PET-OMAD-S (machine-learned potential) run on Ca2Pt3Zn intermetallic (No. 166) finished: E_f = -0.89 eV per atom